First-principles data

According to r2SCAN, Ag_Cu (5-fold site) in CaCu2As2 [Cmme] (1-in-12 replacement) has a lattice constant a of 5.891 Å, a lattice constant b of 5.878 Å, a lattice constant c of 10.36 Å, a mean distance from the doped site to its 5 nearest neighbours of 2.638 Å and a change in volume per atom of 1.913 %.